Computed values

Q: What does rev-vdW-DF2 give for bilayer In2S3 in the α-In2Se3 structure, fourfold sides pointing away from the interface, on the sliding path from AbBcA BaCcB to AbBcA CbAaC stacking (at +2% biaxial strain, sites lettered from the bottom, anions in capitals) (remark: not checked against measurements)?
A: The fixed lattice constant (a = (1 + ε)a_monolayer at the applied strain ε) is 3.968 Å, the electrostatic potential step change (top − bottom, in vacuum) is -8.0 mV, the 2D switchable OOP polarization (half the absolute change in dipole moment per area) is 0.035 pC/m, the critical shear stress for interlayer sliding is 417 MPa, the 2D stiffness coefficient C11 of a single layer is 67.1 N/m and the 2D stiffness coefficient C12 of a single layer is 26.1 N/m.

Q: What does r²SCAN+rVV10 give for parallel bilayer GaSe-type AlSe, AbbA BccB to AbbA CaaC sliding pathway (sites lettered from the bottom, anions in capitals)?
A: The lattice const. (fixed to the 1L value) is 3.741 Å.